Formula & Space group & Case & Functional & Electronic density of states near the Fermi level (within about 0.4 eV) [states/eV per atom] & Electron spin polarization in an energy window around E_F [%] & Total magnetic moment per cell [Bohr magnetons] & Highest spin magnetic moment among all atomic sites [Bohr magnetons] \\
\hline
RhCo5Pt2 & I4/mmm & neutral Rh-on-Co antisite (next to 8 Co and 4 Pt), 32-atom cell & r2SCAN+rVV10 & 0.867 & -65.73 & 46.94 & 2.183 \\